Calculated properties

At the r2SCAN-D4//ωB97X-D3(BJ) level, the gas-phase ligand-exchange reaction WCl₅ + SiH₃N(CH₃)₂ → W(N(CH₃)₂)Cl₄ + SiH₃Cl (remark: not checked against measurements; strong spin-orbit coupling is left out) shows an activation enthalpy at 298 K (from separated reactants, doublet path) of 1.8 kJ/mol. At the PBE0-D3(BJ) level, the gas-phase reaction MoO2Br2 + H2 → MoO2HBr + HBr (remark: not checked against measurements) shows an activation enthalpy at 298 K (one step, from separated reactants) of 139.3 kJ/mol and an activation entropy at 298 K and 1 bar (one step, from separated reactants) of -109 J/(mol K).